Formula; Space group; Case; Method; Remark; Result
beta-Ga2O3; No. 12; vacancy–Be complex (Vac_{O}–Be_{Ga}), on the Ga site with 4 O neighbours at a mean 1.84 Å and the O site with 3 Ga neighbours at a mean 1.91 Å, net spin 1 μB at charge 0 and 0 μB at charge -1, in a metastable form at charge -1; HISS; "one charge is never the lowest (negative U); from an extrapolated curve; such values missed their lab check"; "relaxation energy (charge -1, from the geometry of charge 0) 1.57 eV; Huang Rhys factor (charge -1, from the geometry of charge 0) 57"
alpha-Ge; -; Si-vacancy complex (Vac_{Ge}–Si_{Ge}), net spin 1 μB at charge -1 and 2 μB at charge -2; HISS; "the spin is unsure; the pair isn't bound at some charges; such values missed their lab check"; "relaxation energy (charge -1, from the geometry of charge -2) 0.02 eV; Huang Rhys factor (charge -1, from the geometry of charge -2) 2.7; effective phonon energy (charge -1, along the -1/-2 configuration coordinate) 8 meV; relaxation energy (charge -2, from the geometry of charge -1) 0.19 eV; Huang Rhys factor (charge -2, from the geometry of charge -1) 20; effective phonon energy (charge -2, along the -1/-2 configuration coordinate) 10 meV"
wurtzite GaN; No. 186; Ca–Be complex (Ca_{Ga}–Be_{Ga}), net spin 1 μB at charge +1 and 0 μB at charge 0; HISS; such values missed their lab check; "relaxation energy (charge +1, from the geometry of charge 0) 1.13 eV; Huang Rhys factor (charge +1, from the geometry of charge 0) 21; effective phonon energy (charge +1, along the +1/0 configuration coordinate) 50 meV; relaxation energy (charge 0, from the geometry of charge +1) 1.21 eV; Huang Rhys factor (charge 0, from the geometry of charge +1) 24; effective phonon energy (charge 0, along the +1/0 configuration coordinate) 47 meV"
baddeleyite-type HfO2; -; H–Y complex (H_{i}–Y_{Hf}), net spin 0 μB at charge 0 and 1 μB at charge -1; hybrid DFT (HSE06); "one charge is never the lowest (negative U); from an extrapolated curve; such values missed their lab check"; "relaxation energy (charge -1, from the geometry of charge 0) 0.78 eV; Huang Rhys factor (charge -1, from the geometry of charge 0) 20"
wurtzite ZnO; P63mc; F on O's site next to interstitial H, net spin 1 μB at charge +1 and 0 μB at charge 0; HISS; "one charge is never the lowest (negative U); the pair isn't bound at some charges; such values missed their lab check"; "relaxation energy (charge +1, from the geometry of charge 0) 1.48 eV; relaxation energy (charge 0, from the geometry of charge +1) 1.61 eV"
zircon-type ZrSiO4; -; N-for-O substitution (N_{O}), net spin 1 μB at charge +4 and 2 μB at charge +3; hybrid DFT (HSE06); "it has rearranged away from the named sites; the same atoms are lower as another defect; one charge is never the lowest (negative U); such values missed their lab check"; relaxation energy (charge +3, from the geometry of charge +4) 0.43 eV
zinc-blende BP; No. 216; Sr-for-B substitution (Sr_{B}); DD-RSH-CAM; "not converged with the cell's size; unreliable, as a larger cell changes the relaxation energy greatly; this method missed its lab check on levels"; "relaxation energy (hole capture at charge -1) 0.17 eV; mean phonon energy (hole capture at charge -1) 53 meV"
monoclinic ZrO2; No. 14; Ag-for-Zr substitution (Ag_{Zr}), net spin 0 μB at charge -1 and 1 μB at charge -2; HISS; such values missed their lab check; "relaxation energy (charge -1, from the geometry of charge -2) 1.33 eV; Huang Rhys factor (charge -1, from the geometry of charge -2) 36; effective phonon energy (charge -1, along the -1/-2 configuration coordinate) 32 meV; relaxation energy (charge -2, from the geometry of charge -1) 1.39 eV; Huang Rhys factor (charge -2, from the geometry of charge -1) 42; effective phonon energy (charge -2, along the -1/-2 configuration coordinate) 29 meV"
wurtzite AlN; No. 186; vacancy–Ga complex (Vac_{N}–Ga_{Al}), net spin 0 μB at charge +1 and 1 μB at charge 0; DFT (r2SCAN); such values missed their lab check; "relaxation energy (charge +1, from the geometry of charge 0) 0.84 eV; Huang Rhys factor (charge +1, from the geometry of charge 0) 19; effective phonon energy (charge +1, along the +1/0 configuration coordinate) 38 meV; relaxation energy (charge 0, from the geometry of charge +1) 0.84 eV; Huang Rhys factor (charge 0, from the geometry of charge +1) 18; effective phonon energy (charge 0, along the +1/0 configuration coordinate) 40 meV"
rutile TiO2; -; Ga-for-Ti substitution (Ga_{Ti}), net spin 1 μB at charge 0 and 0 μB at charge -1; HISS; "depends on the cell's size; from an extrapolated curve; such values missed their lab check"; "relaxation energy (charge 0, from the geometry of charge -1) 1.55 eV; Huang Rhys factor (charge 0, from the geometry of charge -1) 40"
rutile SnO2; P42/mnm; Sc on Sn's site, net spin 2 μB at charge +1 and 1 μB at charge 0; hybrid DFT (HSE06); "from an extrapolated curve; such values missed their lab check"; "relaxation energy (charge +1, from the geometry of charge 0) 1.12 eV; Huang Rhys factor (charge +1, from the geometry of charge 0) 35"
zinc-blende GaP; No. 216; Sb-for-Ga substitution (Sb_{Ga}), net spin 1 μB at charge +1 and 0 μB at charge 0; DD-r2SCAN; such values missed their lab check; "relaxation energy (charge +1, from the geometry of charge 0) 0.28 eV; Huang Rhys factor (charge +1, from the geometry of charge 0) 28; effective phonon energy (charge +1, along the +1/0 configuration coordinate) 9 meV; relaxation energy (charge 0, from the geometry of charge +1) 0.22 eV; Huang Rhys factor (charge 0, from the geometry of charge +1) 17; effective phonon energy (charge 0, along the +1/0 configuration coordinate) 12 meV"
Si2N2O; Cmc21; Cr on Si's site, net spin 1 μB at charge +1 and 2 μB at charge 0; hybrid DFT (HSE06); such values missed their lab check; "relaxation energy (charge +1, from the geometry of charge 0) 0.80 eV; Huang Rhys factor (charge +1, from the geometry of charge 0) 11; effective phonon energy (charge +1, along the +1/0 configuration coordinate) 58 meV; relaxation energy (charge 0, from the geometry of charge +1) 0.85 eV; Huang Rhys factor (charge 0, from the geometry of charge +1) 12; effective phonon energy (charge 0, along the +1/0 configuration coordinate) 60 meV"
β-Si3N4; -; C–Al complex (C_{Si}–Al_{Si}), net spin 0 μB at charge -1 and 1 μB at charge -2; HISS; "the pair isn't bound at some charges; such values missed their lab check"; "relaxation energy (charge -1, from the geometry of charge -2) 1.35 eV; Huang Rhys factor (charge -1, from the geometry of charge -2) 18; effective phonon energy (charge -1, along the -1/-2 configuration coordinate) 70 meV; effective phonon energy (charge -2, along the -1/-2 configuration coordinate) 42 meV; emission width at 0 K (hole capture at charge -2) 0.44 eV"
cubic diamond (C); -; O–Be complex (O_{C}–Be_{C}), net spin 1 μB at charge -1 and 0 μB at charge -2; DD-r2SCAN; such values missed their lab check; "relaxation energy (charge -1, from the geometry of charge -2) 0.27 eV; Huang Rhys factor (charge -1, from the geometry of charge -2) 3.5; effective phonon energy (charge -1, along the -1/-2 configuration coordinate) 76 meV; relaxation energy (charge -2, from the geometry of charge -1) 0.23 eV; Huang Rhys factor (charge -2, from the geometry of charge -1) 3.2; effective phonon energy (charge -2, along the -1/-2 configuration coordinate) 71 meV"
bixbyite In2O3; No. 206; Re-for-In substitution (Re_{In}), on the In site with 6 O neighbours at a mean 2.18 Å, net spin 2 μB at charge +2 and 3 μB at charge +1, in a metastable form at charge +2; HISS; such values missed their lab check; "relaxation energy (charge +2, from the geometry of charge +1) 1.03 eV; Huang Rhys factor (charge +2, from the geometry of charge +1) 20; effective phonon energy (charge +2, along the +2/+1 configuration coordinate) 49 meV; relaxation energy (charge +1, from the geometry of charge +2) 1.07 eV; Huang Rhys factor (charge +1, from the geometry of charge +2) 21; effective phonon energy (charge +1, along the +2/+1 configuration coordinate) 48 meV"